Calculated properties

## Ge₂CSi₅ (space group Pm)
PBEsol results
average bond length from Ge to its 4 closest atoms: 2.355 Å
average bond length from C to its 4 closest atoms: 2.060 Å

## Li₄SiGe₃O₁₀ (space group P1)
LDA results
average bond length from Ge to its 4 closest atoms: 1.747 Å

## SnSiGe2S8 (space group C2)
PBE results
average bond length from Ge to its 4 closest atoms: 2.259 Å
average bond length from Sn to its 4 closest atoms: 2.439 Å

## HfGeSi₄N₈ (space group Pm)
PBEsol results
average bond length from Ge to its 4 closest atoms: 1.844 Å
average bond length from Hf to its 4 closest atoms: 1.977 Å

## SnGeSi₂O₈ (space group P1)
PBE results
remark: doubtful
average bond length from Ge to its 4 closest atoms: 1.763 Å

## ZrGeSi₄N₈ (space group Pm)
PBEsol results
average bond length from Ge to its 4 closest atoms: 1.873 Å
average bond length from Zr to its 4 closest atoms: 2.003 Å

## Sn₄SiGe₃ (space group Cm)
PBE results
average bond length from Ge to its 4 closest atoms: 2.624 Å
average bond length from Si to its 4 closest atoms: 2.583 Å

## LaGe₂TaO₈ (space group I4̄m2)
PBEsol results
remark: doubtful
average bond length from Ge to its 4 closest atoms: 1.781 Å